Sc5Ni4Si6 [Immm] | DFT-PBEsol | volume: 14.9 Å³ per atom